Calculations on a twofold-coordinated O with a dangling bond (bonded to two Hf) near the a-HfO<sub>2</sub>/monolayer-WS<sub>2</sub> interface (1.2 Å into the a-HfO<sub>2</sub> from interface 1) with HSE06+D3(BJ) (remark: one site in one model; this method missed its lab check) yield a vertical level above valence band of monolayer WS2 (charge 0 to -1) of 1.36 eV, an E(q = -1, geometry of q = 0) − E(q = -1, relaxed geometry) of 1.36 eV and a mass-weighted displacement ΔQ between charge states 0 and -1 of 7.5 amu^½ Å.